DFT results

La6IO12 [R-3] by r²SCAN => avg. Bader charge (La) 2.14 e, avg. Bader charge (I) 2.90 e, avg. Bader charge (O) -1.31 e
CeP2 [Cc] by r²SCAN => avg. Bader charge (Ce) 1.66 e, avg. Bader charge (P) -0.83 e
Cs4Cu6S5 [#157] by r2SCAN+rVV10 => avg. Bader charge (Cs) 0.80 e, avg. Bader charge (Cu) 0.28 e, avg. Bader charge (S) -0.98 e
K2CrP2S7 [C2/m] by r2SCAN+rVV10 => avg. Bader charge (K) 0.85 e, avg. Bader charge (Cr) 1.42 e, avg. Bader charge (P) 1.53 e, avg. Bader charge (S) -0.88 e
WIr2Zn2 [#65] by r²SCAN => avg. Bader charge (W) 1.07 e, avg. Bader charge (Ir) -0.83 e, avg. Bader charge (Zn) 0.30 e
Mo9NiSi6 [#121] by r²SCAN => avg. Bader charge (Mo) 0.35 e, avg. Bader charge (Ni) -0.24 e, avg. Bader charge (Si) -0.49 e
Sb2O2(SO4) [#18] by r2SCAN+rVV10 => avg. Bader charge (Sb) 2.05 e, avg. Bader charge (S) 4.08 e, avg. Bader charge (O) -1.36 e
C2H3CdCl2N3S [P21/c] by r2SCAN+rVV10 => avg. Bader charge (Cd) 1.24 e, avg. Bader charge (C) 0.75 e, avg. Bader charge (N) -0.97 e, avg. Bader charge (H) 0.37 e, avg. Bader charge (S) 0.42 e, avg. Bader charge (Cl) -0.68 e